r2SCAN run on K2NiF4-type barium orthostannate, +2% uniaxial deformation along [110], cell otherwise fixed finished: lowest optical phonon at the zone centre (negative if imaginary) = 81.58 cm⁻¹, mean electronic relative permittivity = 3.992, long-wavelength refractive index (mean over directions) = 1.998